Task: estimate the r²SCAN+rVV10 result for orthorhombic Eu<sub>3</sub>GaP<sub>3</sub> in Cmce, #64.
Answer: electric field gradient (EFG) V<sub>zz</sub> at gallium nuclei -2.54 ×10²¹ V/m², Ga-site field-gradient asymmetry parameter 0.61, unsigned quadrupole coupling constant (QCC) of Ga 10.5 MHz and maximum gallium nuclear quadrupole resonance (NQR) frequency 5.57 MHz